First-principles data

At the TASK level, a Si vacancy with N in place of C beside it near the interface of nitrided SiO2 on the polar faces of 4H-SiC (3.2 Å inside 4H-SiC at interface 1 with nitrided SiO2 (Si face, (0001))) (remark: one site in one model; the defect moves or rebonds away from this site; its rebonding leaves an atom further out short of a bond; a broken-symmetry spin state; the same calculation in HSE06 missed its lab check) shows an E_t − E_v (+2/0), 4H-SiC of 0.06 eV.